rev-vdW-DF2 gives the surface reaction CH3O* → HCHO* + H* on the Al-terminated γ-TiAl(110) surface (remark: this method missed its lab check) a forward barrier Ea,fwd, referenced to the adsorbed reactant of 1.39 eV.
r²SCAN+rVV10 predicts that a t-ZrO2 (100) slab in vacuum (P42/nmc, 10 cation layers) (indexing cell: 3.6 × 3.6 × 5.2 Å, adsorbates: none) (remark: not checked against measurements; it may have no barrier to the lower form; only metastable) has a longitudinal surface stress along the 5.20 Å edge of the surface cell (negative if compressive) of 1.42 N/m, a tension-positive surface stress at right angles to the cell's 5.20 Å side of 8.45 N/m and an absolute shear surface stress along the 5.20 Å lattice vector of 0.11 N/m.
ωB97X-D3(BJ) predicts that gaseous CoCl (name: cobalt monochloride) has a zero-point vibrational energy of 0.025 eV and an ω_harm of 402 1/cm.
HSE06 predicts that a Mg-on-Be substitution (Mg_Be) in bromellite (BeO) (uncharged) has an on-site IFC of Mg (softest axis) of 20.0 eV/Å², an intermediate principal value of the onsite force-constant tensor Φii of the magnesium atom of 23.6 eV/Å² and an on-site spring constant k_max of magnesium in the direction of greatest stiffness of 23.6 eV/Å².
PBE0-D3(BJ)//ωB97X-D3(BJ) gives the gas-phase dissociative electron attachment e⁻ + ZnMe(hfac) → Zn(hfac) + CH3⁻ (hfac: hexafluoroacetylacetonato) (remark: not checked against measurements) a thermochemical onset at 0 K of 3.15 eV.
PBEsol (partly with r²SCAN force constants) + T-matrix and Boltzmann transport gives a substitutional F dopant (F_C) in cubic C (space group Fd-3m) (1 × 10²⁰ cm⁻³ defects in the +2 charge state, 1 unpaired electron each, excluding scattering by free carriers) (remark: the same calculation in r2SCAN missed its lab check on dopants that give free carriers; leaves out scattering by the defect's spin or reorientation; from a small supercell, whose images affect the defect strongly; rough, as a distortion around the defect is nearly unstable; rough, as it relaxed to another structure than r2SCAN's; that move may be an artifact of one k-point) an average phonon-defect scattering rate at 4 THz due to force-constant changes only of 1.3 ns⁻¹, an average phonon-defect scattering rate at 6 THz due to force-constant changes only of 230 ns⁻¹, an average phonon-defect scattering rate at 8 THz due to force-constant changes only of 11 ns⁻¹, an average phonon-defect scattering rate at 12 THz due to force-constant changes only of 75 ns⁻¹, an average phonon-defect scattering rate at 16 THz due to force-constant changes only of 170 ns⁻¹ and an average phonon-defect scattering rate at 24 THz due to force-constant changes only of 110 ns⁻¹.
RPBE predicts that Si substituting for Mo at the Σ5 (310)[001] symmetric tilt grain boundary in bcc Mo (one Si atom per 0.31 nm² of boundary, pulled along its normal at 0 K with the lateral lattice held, 52-site bicrystal 5.2 Å across at its narrowest with boundaries 13 Å apart) (remark: not checked against measurements; usually a few % past an instability) has an ideal tensile strength (maximum normal stress) of 25.5 GPa.
r²SCAN-D4//ωB97X-D3(BJ) predicts that the gas-phase dissociative ionization e⁻ + SiH(NH2)3 → SiH(NH2)2⁺ + NH2 + 2 e⁻ (remark: not checked against measurements) has a thermochemical onset at 0 K of 10.39 eV.
transition-state theory on RPBE with r²SCAN+rVV10's prefactor predicts that a single W adatom on a 1-ML pseudomorphic Pd overlayer on Ru(0001) (remark: not checked against measurements; functionals disagree on its spin; the added element's arrangement is assumed; only a scale, as the barrier is under 3 kT) has a k_hop per path along the easiest direction (T = 400 °C) of 1.2e+11 s⁻¹.
HSE06 gives a Li-on-Mg substitution (Li_Mg) in rock salt MgO (lowest-energy configuration for each charge state) (remark: not checked against measurements) a (0/+1) CTL above the VBM of 0.04 eV, a rate of change with pressure of ET − EV for the (+1/0) level of -8 meV/GPa and a pressure coefficient of EC − ε(+1/0) of 72 meV/GPa.
harmonic transition-state theory on rev-vdW-DF2 predicts that adsorbed TaBr5 + adsorbed H → adsorbed TaBr4 + adsorbed HBr on Si-terminated TaSi2(10-12) (remark: this method missed its lab check on barriers; the barrier may be far too high, as the path may not begin at the reactant's lowest pose) has a 200 °C forward rate constant per site at unit coverages, log10(k/s⁻¹) of 0.4, a 300 °C forward rate constant per site at unit coverages, log10(k/s⁻¹) of 2.7, a 400 °C forward rate constant per site at unit coverages, log10(k/s⁻¹) of 4.3 and a common logarithm of the rate constant of the back reaction in s⁻¹ per site, at 300 °C and unit coverages of 7.1.
r²SCAN on r²SCAN+rVV10 geometries predicts that a surface Ni atom (bonded to 12 Ni; 2.0 Å below the surface's top heavy atom; one of 16 alike) of bare Ni(111) has a Ni Bader charge (ground state) of 0.03 e, a QTAIM charge of Ni in the presence of the core hole, including the hole's charge of 0.19 e, a m_spin at the Ni site (ground state) of 0.76 μ_B and a Ni local spin moment in the core-ionized state of -0.06 μ_B.